Relaxed structures from a DFT study of these cases:
- an In dangling bond (backed by two As and one O) with added Cl near the interface of Al2O3 on In-terminated InAs(001)
- an In dangling bond (backed by two As and one O) near the interface of Al2O3 on In-terminated InAs(001)

They can include metastable forms and reference structures, such as a clean host or a free molecule. Learned potentials proposed many of the starting structures, and made any amorphous part.

A periodic cell (Al62As40ClHIn48O104), relaxed in r2SCAN:
256
Lattice="12.2171 0 0 0 12.2171 0 -0.1269 -0.2775 28.9809" pbc="T T T"
In 3.312 5.448 0.024
In 2.673 0.225 0.318
In 6.144 2.984 0.544
In 6.325 8.726 0.489
In 11.929 9.056 0.535
In 9.245 11.789 0.618
Cl 10.845 4.891 0.701
In 8.954 6.442 1.181
As 1.565 4.143 1.531
As 4.441 7.349 1.645
As 1.478 10.605 1.777
As 10.728 1.319 1.872
As 4.447 1.478 1.858
As 7.412 10.597 1.989
As 7.474 4.57 2.141
As 10.753 7.756 2.464
In 0.144 5.785 3.178
In 3.014 8.999 3.234
In 9.189 2.959 3.333
In 3.009 3.024 3.405
In 0.055 12.105 3.44
In 5.927 12.165 3.44
In 5.866 6.08 3.517
In 9.018 9.287 3.649
As 10.736 4.456 4.846
As 1.522 7.46 4.814
As 7.583 1.45 4.863
As 1.524 1.457 4.942
As 4.465 10.523 4.881
As 4.453 4.494 5.037
As 7.509 7.577 4.968
As 10.68 10.724 5.056
In 9.131 5.988 6.334
In 6.07 2.946 6.439
In 12.159 2.934 6.444
In 12.185 8.98 6.368
In 2.995 12.084 6.429
In 9.067 -0.012 6.507
In 2.958 6.063 6.523
In 6.015 9.091 6.492
As 4.537 1.391 7.946
As 7.605 4.497 7.92
As 10.621 7.49 7.918
As 1.453 10.552 7.917
As 10.614 1.479 8.011
As 1.435 4.468 7.988
As 4.547 7.54 8.025
As 7.553 10.621 7.998
In 9.086 9.021 9.448
In 12.13 12.075 9.433
In 2.986 2.917 9.455
In 9.071 2.995 9.511
In 12.076 5.939 9.504
In 6.075 5.965 9.508
In 3.024 9.116 9.47
In 6.038 -0.08 9.552
As 1.495 7.495 10.855
As 1.423 1.396 10.973
As 4.539 4.386 10.994
As 7.594 7.497 11.028
As 10.616 10.558 10.954
As 7.561 1.485 11.054
As 10.576 4.428 11.116
As 4.487 10.633 11.064
In 2.962 5.96 12.393
In 0.024 9.023 12.358
In 9.107 -0.107 12.476
In 6.018 9.019 12.514
In 2.951 -0.021 12.574
In 12.103 2.82 12.58
In 9.098 6.014 12.645
In 6.008 2.924 12.66
As 4.385 7.502 13.921
As 10.833 7.528 13.912
As 7.488 10.676 13.935
As 1.446 4.439 13.966
As 1.401 10.586 13.978
As 10.651 1.234 14.189
As 4.45 1.402 14.228
As 7.459 4.543 14.206
In 9.189 9.16 15.158
In 8.769 2.597 15.372
In 3.172 3.294 15.535
In -0.002 5.946 15.515
In 2.916 9.136 15.518
H 8.209 7.714 15.621
In 5.721 5.992 15.653
In 11.987 11.677 15.73
In 5.872 11.879 15.712
O 7.192 1.328 15.997
O 4.722 10.086 16.117
O 10.982 9.904 16.261
O 3.995 5.012 16.523
O 10.858 5.104 16.71
O 6.368 7.539 16.933
O 1.369 6.702 16.985
O 3.756 7.702 17.138
O 1.178 0.063 17.215
Al 5.147 8.761 17.212
O 2.355 2.61 17.335
O 8.288 9.799 17.261
O 8.921 2.662 17.42
O 1.723 9.618 17.469
Al 3.014 6.101 17.593
O 9.725 7.714 17.577
Al 7.936 8.06 17.584
Al 9.764 5.934 17.703
Al 7.238 1.353 17.764
O 11.433 1.746 17.776
O 8.114 5.322 17.774
Al 10.715 9.186 17.843
O 5.987 0.074 17.93
Al 0.904 1.667 17.923
Al 1.307 8.066 18.121
O 8.633 0.453 18.441
Al 1.838 11.133 18.378
Al 8.647 10.946 18.526
Al 8.186 3.777 18.559
O 5.704 9.622 18.598
Al 9.958 1.742 18.702
O 6.692 2.788 18.712
O 10.407 10.656 18.794
O 11.975 8.451 18.905
O 3.408 11.46 18.916
Al 2.9 3.126 18.958
O 2.577 4.864 18.951
Al 5.085 11.23 18.987
O 2.401 7.343 19.299
O 7.559 7.685 19.316
O 5.481 5.124 19.412
O 9.973 5.861 19.448
O 1.565 2.109 19.589
O 9.164 3.028 19.856
Al 6.344 6.498 19.886
O 8.02 10.206 19.949
O 0.761 11.519 19.865
Al 5.759 3.535 20.026
O 4.199 2.63 20.072
Al 11.169 11.504 20.144
Al 6.549 9.154 20.194
O 10.588 0.928 20.299
O 0.193 6.173 20.318
O 5.242 7.82 20.331
O 11.517 3.384 20.426
Al 1.905 5.688 20.415
Al 11.093 5.028 20.496
Al 3.534 7.903 20.538
Al 11.618 7.82 20.558
Al 9.027 6.613 20.801
O 5.529 10.778 20.757
O 9.875 8.149 20.941
Al 0.788 2.786 21.025
O 7.429 6.064 21.236
O 2.958 9.416 21.219
Al 10.059 2.385 21.35
Al 1.518 -0.063 21.395
Al 8.912 9.723 21.424
O 3.061 6.501 21.492
O 10.593 10.524 21.515
O 3.273 0.076 21.607
O 5.893 1.076 21.644
Al 4.195 1.639 21.629
O 6.654 3.574 21.551
O 1.677 4.218 21.558
O 10.081 5.512 21.839
O 0.294 8.274 21.948
O 7.336 8.792 21.927
Al 4.067 10.646 21.915
O 0.81 1.39 22.093
Al 6.577 11.728 22.232
O 8.742 1.666 22.343
O 8.259 11.156 22.332
O 0.831 10.933 22.45
Al 1.649 9.337 22.5
Al 7.044 2.171 22.584
Al 7.045 5.129 22.698
O 3.768 2.698 22.914
O 10.982 2.965 22.879
O 5.239 5.159 22.975
Al 3.996 6.405 22.959
O 4.804 7.91 23.133
Al 11.409 10.766 23.086
O 5.344 10.913 23.162
Al 1.474 4.561 23.339
Al 8.953 0.186 23.447
O 0.11 5.609 23.391
Al 6.515 8.135 23.372
O 10.829 0.212 23.499
O 8.414 4.305 23.481
Al 10.441 4.972 23.542
Al 12.051 1.689 23.634
O 2.998 10.384 23.59
O 7.125 0.551 23.763
Al 0.018 7.435 23.77
O 1.799 8.208 23.814
Al 4.741 3.724 23.893
O 2.812 5.552 24.035
O 7.203 6.596 23.968
O 6.275 2.823 24.146
O 10.452 6.757 24.231
O 11.508 9.37 24.152
O 1.039 3.133 24.271
Al 4.251 11.288 24.442
O 8.921 11.298 24.938
O 4.475 0.671 25.039
O 6.548 9.057 24.952
Al 8.35 3.598 25.087
Al 2.666 9.152 25.057
O 0.617 0.889 25.226
O 10.082 4.134 25.244
Al 6.444 1.267 25.284
O 4.49 4.517 25.534
Al 7.467 10.444 25.516
Al 3.371 5.929 25.719
O 0.397 7.522 25.668
O 8.136 1.959 25.806
Al 7.311 6.36 25.758
O 3.572 7.725 25.759
O 4.202 10.134 25.781
Al 1.307 2.443 25.869
Al 11.992 9.261 25.876
Al 10.431 6.886 25.957
O 1.439 10.139 25.995
O 7.272 4.582 26.148
Al 5.205 8.41 26.17
O 6.432 11.713 26.206
O 11.385 10.904 26.41
Al 0.676 11.771 26.408
O 8.752 7.004 26.511
Al 9.692 11.092 26.541
Al 4.094 1.372 26.618
O 5.855 6.847 26.559
O 5.635 2.229 26.694
O 2.77 2.378 26.715
Al 5.664 4.026 26.741
Al 10.921 4.003 26.772
O 10.699 8.427 26.845
O 8.394 9.887 26.901
O 0.214 3.151 27.029
O 11.372 5.698 26.951
O 2.275 5.654 27.076
Al 5.103 10.959 27.114
Al 0.717 6.581 27.155
Al 8.672 1.717 27.51
O 4.042 -0.038 27.741
O 9.43 0.137 27.679
O 10.008 2.811 27.682
Al 9.104 8.502 27.721
O 5.511 9.377 27.722
O 0.95 0.367 27.978
O 5.03 4.263 28.371
O 0.857 7.54 28.56
O 7.545 1.614 28.808
In 11.883 2.09 28.79
O 8.049 7.661 28.929
O 10.007 9.701 28.913

A periodic cell (Al62As40ClHIn48O104, charge +1, net moment 1 μB), relaxed in r2SCAN:
256
Lattice="12.2171 0 0 0 12.2171 0 -0.1269 -0.2775 28.9809" pbc="T T T"
In 3.335 5.404 0.035
In 2.662 0.192 0.327
In 6.353 8.681 0.447
In 6.157 2.879 0.477
In 11.913 9.059 0.547
In 9.195 11.825 0.559
Cl 10.93 4.896 0.679
In 8.988 6.406 1.135
As 1.587 4.095 1.532
As 4.464 7.326 1.628
As 1.481 10.578 1.788
As 10.721 1.302 1.854
As 4.451 1.446 1.857
As 7.421 10.565 1.96
As 7.494 4.518 2.056
As 10.754 7.723 2.466
In 0.179 5.758 3.164
In 3.04 8.972 3.219
In 9.198 2.954 3.312
In 3.037 3.004 3.414
In 0.061 12.095 3.423
In 5.945 12.132 3.423
In 5.908 6.039 3.464
In 9.021 9.269 3.628
As 7.597 1.43 4.843
As 10.75 4.442 4.829
As 1.54 7.44 4.802
As 1.532 1.441 4.933
As 7.514 7.551 4.945
As 4.477 10.505 4.872
As 4.49 4.482 5.018
As 10.685 10.708 5.035
In 9.143 5.973 6.321
In 6.088 2.921 6.433
In 12.163 2.916 6.439
In -0.019 8.967 6.354
In 3.004 12.066 6.425
In 9.073 -0.031 6.497
In 2.98 6.04 6.51
In 6.021 9.063 6.481
As 4.546 1.376 7.937
As 7.616 4.481 7.908
As 10.631 7.476 7.9
As 1.46 10.538 7.909
As 10.619 1.46 8.002
As 1.448 4.45 7.971
As 4.553 7.521 8.019
As 7.557 10.601 7.983
In 9.094 9.003 9.445
In 12.139 12.06 9.437
In 2.994 2.902 9.459
In 9.077 2.981 9.512
In 6.083 5.946 9.509
In 12.086 5.925 9.495
In 3.029 9.101 9.471
In 6.044 12.116 9.551
As 1.498 7.48 10.848
As 10.624 10.538 10.948
As 1.428 1.385 10.971
As 7.561 1.473 11.045
As 4.54 4.378 10.992
As 7.6 7.482 11.022
As 10.586 4.419 11.105
As 4.489 10.619 11.06
In 2.96 5.955 12.408
In 0.03 9.004 12.373
In 6.018 9 12.524
In 9.108 12.092 12.471
In 2.952 -0.037 12.586
In 12.109 2.813 12.587
In 6.009 2.914 12.665
In 9.105 6.005 12.65
As 4.388 7.489 13.932
As 10.842 7.506 13.922
As 7.489 10.663 13.927
As 1.432 4.444 13.973
As 1.403 10.57 13.984
As 10.653 1.217 14.174
As 4.45 1.398 14.224
As 7.464 4.535 14.199
In 9.187 9.16 15.179
In 8.764 2.572 15.358
In 3.175 3.299 15.53
In -0.004 5.941 15.565
H 8.254 7.686 15.617
In 2.909 9.121 15.55
In 5.745 5.99 15.675
In 11.982 11.671 15.741
In 5.868 11.866 15.72
O 7.19 1.312 15.975
O 4.718 10.081 16.113
O 10.989 9.888 16.263
O 4.003 5.015 16.51
O 10.92 5.131 16.841
O 6.39 7.571 16.899
O 1.394 6.731 16.981
O 1.188 0.063 17.198
O 3.776 7.702 17.162
Al 5.16 8.772 17.222
O 2.335 2.628 17.316
O 8.283 9.808 17.252
O 8.902 2.659 17.401
O 1.728 9.622 17.476
Al 3.031 6.102 17.591
O 9.724 7.727 17.62
Al 7.937 8.072 17.61
Al 7.233 1.359 17.748
O 11.414 1.725 17.73
O 8.128 5.331 17.773
Al 9.771 5.952 17.78
O 5.978 0.083 17.912
Al 0.887 1.669 17.889
Al 10.729 9.189 17.859
Al 1.312 8.075 18.142
O 8.623 0.453 18.43
Al 1.844 11.144 18.379
Al 8.173 3.778 18.546
Al 8.651 10.948 18.527
O 5.698 9.637 18.61
Al 9.95 1.738 18.684
O 6.667 2.803 18.672
O 10.414 10.665 18.789
Al 2.867 3.14 18.95
O 2.564 4.884 18.936
O 11.981 8.46 18.928
O 3.409 11.475 18.923
Al 5.089 11.252 18.996
O 2.391 7.358 19.332
O 7.524 7.707 19.316
O 5.472 5.161 19.368
O 9.928 5.867 19.534
O 1.533 2.105 19.551
O 9.153 3.023 19.833
Al 6.343 6.513 19.904
O 8.043 10.193 19.949
O 0.766 11.524 19.856
Al 5.716 3.555 19.973
O 4.161 2.654 20.067
Al 11.176 11.508 20.144
Al 6.554 9.169 20.206
O 10.603 0.936 20.274
O 11.492 3.383 20.428
Al 1.9 5.713 20.413
O 0.171 6.181 20.351
O 5.244 7.836 20.37
Al 11.08 5.026 20.529
Al 11.635 7.844 20.593
Al 3.536 7.918 20.562
O 5.554 10.831 20.753
Al 9.042 6.59 20.933
Al 0.773 2.778 20.986
O 9.894 8.127 21.022
O 2.997 9.45 21.23
Al 10.05 2.383 21.333
O 7.419 6.061 21.262
Al 1.533 -0.049 21.38
Al 8.909 9.731 21.445
O 6.555 3.605 21.503
O 1.674 4.206 21.491
O 3.062 6.508 21.515
O 10.6 10.526 21.519
O 3.279 0.128 21.62
O 5.866 1.164 21.741
Al 4.179 1.726 21.681
O 10.067 5.418 21.933
O 7.361 8.774 21.933
Al 4.098 10.71 21.893
O 0.355 8.282 21.96
O 0.804 1.401 22.071
O 8.745 1.63 22.282
O 8.242 11.16 22.338
Al 6.587 11.834 22.276
O 0.849 10.95 22.434
Al 1.7 9.37 22.522
Al 7.095 2.332 22.677
Al 6.964 5.086 22.683
O 3.578 2.821 22.905
O 11.004 2.989 22.9
O 5.204 5.162 23.031
Al 3.989 6.433 22.994
Al 11.436 10.77 23.084
O 4.849 7.901 23.194
O 5.349 10.962 23.166
Al 1.617 4.457 23.293
Al 8.967 0.194 23.424
O 0.272 5.576 23.368
Al 6.568 8.1 23.38
O 10.85 0.221 23.489
O 8.042 3.907 23.456
Al 10.756 4.956 23.544
Al 12.072 1.675 23.625
O 2.994 10.389 23.602
O 7.178 0.585 23.801
Al 0.142 7.429 23.773
O 1.889 8.181 23.794
Al 4.624 3.745 23.941
O 7.276 6.532 23.952
O 2.849 5.516 24.064
O 5.998 2.694 24.198
O 10.615 6.745 24.206
O 11.589 9.379 24.154
O 1.036 3.114 24.281
Al 4.245 11.277 24.448
O 6.609 9.037 24.947
O 8.962 11.292 24.918
O 4.424 0.636 25.104
Al 8.357 3.583 25.128
Al 2.699 9.129 25.077
O 0.649 0.859 25.216
O 10.052 4.208 25.16
Al 6.388 1.254 25.289
Al 7.498 10.452 25.5
O 4.462 4.513 25.607
O 0.501 7.54 25.684
O 8.085 1.965 25.825
Al 3.361 5.922 25.759
Al 7.33 6.343 25.755
O 3.591 7.704 25.795
O 4.242 10.097 25.768
Al 1.305 2.414 25.874
Al 10.455 6.891 25.922
Al 12.044 9.255 25.881
O 1.488 10.132 26.015
O 7.274 4.57 26.163
Al 5.238 8.404 26.152
O 6.441 11.702 26.2
O 11.425 10.885 26.413
Al 0.712 11.754 26.407
O 8.783 7.011 26.459
Al 9.737 11.107 26.512
O 5.896 6.854 26.563
Al 4.068 1.355 26.672
Al 10.889 4.021 26.725
O 5.623 2.192 26.797
O 2.747 2.373 26.762
Al 5.667 3.999 26.756
O 10.737 8.413 26.829
O 11.395 5.694 26.902
O 8.432 9.914 26.897
O 0.137 3.092 26.984
O 2.271 5.637 27.117
Al 5.115 10.944 27.107
Al 0.731 6.586 27.176
Al 8.663 1.705 27.497
O 9.536 0.181 27.637
O 9.902 2.911 27.644
Al 9.138 8.514 27.699
O 5.542 9.368 27.713
O 4.037 -0.079 27.767
O 0.954 0.357 27.982
O 5.064 4.248 28.401
O 0.835 7.52 28.599
In 11.834 2.056 28.749
O 7.593 1.458 28.84
O 8.09 7.638 28.894
O 10.009 9.71 28.909

A periodic cell (Al62As40ClHIn48O104, charge +2), relaxed in r2SCAN:
256
Lattice="12.2171 0 0 0 12.2171 0 -0.1269 -0.2775 28.9809" pbc="T T T"
In 3.319 5.417 0.001
In 2.674 0.217 0.302
In 6.159 2.937 0.49
In 6.319 8.683 0.454
In 11.925 9.054 0.487
In 9.201 11.816 0.581
Cl 10.897 4.84 0.801
In 8.991 6.432 1.162
As 1.594 4.095 1.519
As 4.44 7.323 1.633
As 4.451 1.476 1.848
As 1.482 10.588 1.756
As 10.721 1.298 1.87
As 7.395 10.581 1.961
As 7.491 4.551 2.084
As 10.778 7.761 2.455
In 0.174 5.761 3.151
In 3.025 8.989 3.209
In 9.205 2.968 3.309
In 3.034 3.014 3.422
In 0.063 12.082 3.417
In 5.939 12.163 3.428
In 5.892 6.063 3.478
In 9.014 9.289 3.613
As 7.6 1.448 4.846
As 10.754 4.457 4.829
As 1.538 7.445 4.798
As 1.528 1.444 4.926
As 7.516 7.572 4.943
As 4.473 10.522 4.864
As 4.486 4.492 5.025
As 10.683 10.708 5.037
In 9.148 5.992 6.322
In 6.091 2.933 6.444
In 12.168 2.93 6.44
In -0.012 8.973 6.36
In 3.008 12.081 6.429
In 9.074 -0.02 6.5
In 2.98 6.058 6.518
In 6.022 9.087 6.481
As 4.551 1.386 7.942
As 7.624 4.499 7.906
As 10.638 7.487 7.907
As 1.467 10.55 7.908
As 10.623 1.475 7.999
As 1.455 4.461 7.973
As 4.562 7.535 8.018
As 7.562 10.615 7.988
In 12.15 12.079 9.439
In 3 2.915 9.472
In 9.087 3.003 9.517
In 12.094 5.937 9.508
In 6.096 5.965 9.516
In 9.101 9.015 9.457
In 3.038 9.118 9.478
In 6.049 -0.09 9.566
As 1.514 7.49 10.852
As 10.633 10.561 10.945
As 1.441 1.393 10.978
As 7.57 1.493 11.04
As 4.557 4.39 10.989
As 7.613 7.494 11.033
As 10.603 4.43 11.114
As 4.497 10.627 11.071
In 2.988 5.974 12.419
In 0.053 9.042 12.376
In 9.126 -0.091 12.475
In 2.962 -0.028 12.607
In 12.123 2.82 12.605
In 6.035 9.014 12.551
In 6.021 2.927 12.675
In 9.12 6.021 12.674
As 10.883 7.519 13.904
As 7.503 10.705 13.921
As 1.473 4.438 13.967
As 4.422 7.484 13.952
As 1.411 10.59 14.007
As 10.664 1.233 14.189
As 4.46 1.417 14.232
As 7.479 4.54 14.201
In 9.173 9.163 15.172
In 8.779 2.593 15.388
H 8.225 7.67 15.413
In 0.024 5.935 15.535
In 3.191 3.305 15.574
In 2.918 9.12 15.566
In 5.775 5.972 15.72
In 5.876 11.883 15.728
In 11.975 11.69 15.781
O 7.196 1.331 16.005
O 4.737 10.087 16.109
O 10.978 9.891 16.25
O 4.025 5.011 16.553
O 10.845 5.112 16.69
O 6.445 7.586 16.89
O 1.401 6.704 16.975
O 3.817 7.687 17.134
O 1.209 0.044 17.218
Al 5.187 8.768 17.201
O 2.353 2.602 17.345
O 8.299 9.805 17.256
O 8.94 2.667 17.424
O 9.689 7.713 17.547
O 1.722 9.593 17.471
Al 3.041 6.109 17.632
O 11.432 1.674 17.745
O 8.087 5.302 17.734
Al 9.731 5.926 17.678
Al 7.93 8.1 17.682
Al 7.232 1.35 17.777
Al 10.707 9.179 17.839
O 5.986 0.066 17.931
Al 0.908 1.644 17.934
Al 1.289 8.046 18.131
O 8.63 0.454 18.444
Al 1.847 11.109 18.39
Al 8.654 10.951 18.535
Al 8.183 3.773 18.561
O 5.745 9.612 18.596
Al 9.967 1.735 18.701
O 6.687 2.788 18.711
O 10.415 10.654 18.787
O 11.956 8.431 18.898
O 3.422 11.416 18.916
Al 2.89 3.115 18.977
O 2.576 4.853 18.962
Al 5.099 11.213 18.995
O 2.42 7.332 19.276
O 5.477 5.123 19.421
O 9.94 5.846 19.425
O 7.557 7.658 19.364
O 1.554 2.093 19.595
O 9.155 3.015 19.856
Al 6.323 6.489 19.941
O 8.03 10.18 19.942
O 0.767 11.499 19.866
Al 5.755 3.529 20.034
O 4.196 2.621 20.079
Al 11.176 11.494 20.148
Al 6.542 9.155 20.229
O 10.594 0.921 20.294
O 0.186 6.168 20.297
O 5.231 7.826 20.343
O 11.515 3.381 20.368
Al 1.892 5.663 20.428
Al 11.081 5.02 20.466
Al 3.521 7.898 20.541
Al 11.611 7.81 20.567
Al 9.015 6.608 20.797
O 5.533 10.761 20.763
O 9.871 8.141 20.936
Al 0.758 2.772 21.032
O 2.949 9.408 21.225
Al 10.055 2.377 21.342
O 7.424 6.062 21.267
Al 1.525 -0.082 21.401
Al 8.915 9.718 21.431
O 3.045 6.496 21.493
O 10.597 10.513 21.517
O 3.279 0.06 21.607
O 5.893 1.069 21.642
Al 4.193 1.629 21.635
O 6.652 3.571 21.558
O 1.659 4.202 21.562
O 10.088 5.514 21.822
O 7.335 8.793 21.944
Al 4.067 10.631 21.924
O 0.297 8.257 21.953
O 0.82 1.371 22.092
Al 6.576 11.728 22.241
O 8.745 1.672 22.35
O 8.26 11.163 22.319
Al 1.647 9.324 22.512
O 0.831 10.919 22.456
Al 7.041 2.166 22.583
Al 7.041 5.126 22.721
O 11.017 2.948 22.832
O 3.773 2.684 22.925
O 5.231 5.158 22.974
Al 3.985 6.402 22.96
O 4.799 7.907 23.135
Al 11.409 10.755 23.092
O 5.345 10.91 23.169
Al 1.458 4.548 23.342
Al 8.957 0.187 23.438
O 0.099 5.603 23.392
Al 6.51 8.13 23.386
O 10.832 0.203 23.502
O 8.43 4.32 23.482
Al 10.43 4.987 23.536
Al 12.061 1.672 23.626
O 3.001 10.374 23.598
O 7.125 0.553 23.763
Al 0.012 7.424 23.772
O 1.794 8.197 23.831
Al 4.741 3.723 23.893
O 2.801 5.538 24.032
O 7.19 6.592 23.993
O 6.286 2.834 24.154
O 10.444 6.753 24.244
O 11.507 9.352 24.158
O 1.03 3.121 24.279
Al 4.25 11.29 24.447
O 8.92 11.299 24.926
O 6.551 9.054 24.966
O 4.487 0.673 25.051
Al 8.355 3.598 25.082
Al 2.682 9.142 25.059
O 0.642 0.865 25.218
O 10.098 4.109 25.228
Al 6.449 1.265 25.288
O 4.497 4.525 25.536
Al 7.472 10.444 25.522
Al 3.355 5.917 25.711
O 0.374 7.49 25.679
O 8.139 1.96 25.809
Al 7.328 6.371 25.78
O 3.589 7.709 25.762
O 4.205 10.134 25.787
Al 1.309 2.423 25.869
Al 12.002 9.246 25.879
Al 10.455 6.888 25.975
O 1.448 10.112 26.006
O 7.29 4.588 26.155
Al 5.215 8.404 26.182
O 6.443 11.716 26.215
O 11.395 10.89 26.396
Al 0.69 11.748 26.396
O 8.773 7.025 26.521
Al 9.708 11.114 26.515
Al 4.099 1.383 26.623
O 5.89 6.862 26.614
O 5.646 2.236 26.714
O 2.768 2.381 26.729
Al 5.678 4.041 26.736
Al 10.915 3.991 26.763
O 10.733 8.42 26.899
O 8.42 9.908 26.906
O 0.186 3.1 27.026
O 11.363 5.678 26.985
O 2.269 5.632 27.074
Al 5.107 10.964 27.113
Al 0.714 6.559 27.171
Al 8.678 1.719 27.503
O 4.051 -0.029 27.748
O 9.503 0.169 27.659
O 9.967 2.863 27.718
Al 9.115 8.516 27.729
O 5.514 9.386 27.728
O 0.945 0.342 27.974
O 5.048 4.257 28.373
O 0.873 7.501 28.588
O 7.567 1.52 28.818
In 11.834 2.023 28.752
O 8.069 7.662 28.941
O 9.992 9.711 28.947
